Calculated properties

GFN1-xTB (tight binding) run on trigonal Sn₆S in P3̄1c (remark: without LO-TO splitting) finished: highest phonon wavenumber at q = 0 (without LO–TO splitting) = 315 cm⁻¹
GFN1-xTB (tight binding) run on GeSi5N8 in R-3m, -2% biaxial strain in the (0001) plane finished: total energy per atom referenced to zero strain = 12.91 meV/atom, half-trace of the in-plane stress tensor (compression negative) = -11.67 GPa
GGA-PBE run on rhombohedral In₃Al₂As₃Bi₂ in R3m finished: density = 5.583 g/cc, mean NN distance = 2.657 Å, a = 4.431 Å, cell parameter along the c axis = 54.65 Å, average of the 4 shortest interatomic distances from the Bi site = 2.815 Å
GGA-PBEsol run on tetragonal BaTiO₂S in P4/mmm, in the unit cell of PbTiO₂S finished: calculated bandgap = 0.42 eV